Q: What does DFT (r2SCAN) give for BaTiO₃ (barium titanium oxide) [Amm2] (+3.6% [001]/[010] shear strain)?
A: The electron band mass is 0.76 m_0.
Experimentally, unstrained BaTiO3 (P4mm) has an electron mass of 6.5 m_e.

Q: What does PBEsol+D3 give for PN₂F₅ [P1] (remark: doubtful)?
A: The electron band mass is 3.05 m_0.